Compound, Symmetry, System, Method, Remark, Energy relative to the FM-initialized state [meV per Cr atom]
CrPt5P, P4/mmm, spins alternating (001) planes, DFT-LDA, doubtful: it includes the strain energy of another functional's geometry, 41.29
Cr4Ge2CN, P-3m1, no spin, r²SCAN+rVV10, doubtful: it includes the strain energy of another functional's geometry, 280.4
CrW2Te4Se2, P3m1, spins alternating (0001) planes, rev-vdW-DF2, "doubtful: the cells may differ in a second way, such as a distortion that only some of them made, so their differences needn't come from the stated change", -0.16
ordered CrAl0.5In0.5Se3, Cm, spins alternating (001) planes, HSE06 hybrid DFT, doubtful: it includes the strain energy of another functional's geometry, 2.29